Q: What does r²SCAN+rVV10 give for polar orthorhombic (Pca21) HfO2 with Ba on 6.25% of the cation sites and compensating vacancies on 3.12% of the O sites ((001) film, in-plane biaxial strain -2%, a single quasi-random Hf30Ba2O62 configuration)?
A: The average QTAIM atomic charge of Ba is 1.52 e, the average QTAIM atomic charge of Hf is 2.71 e and the average QTAIM atomic charge of O is -1.36 e.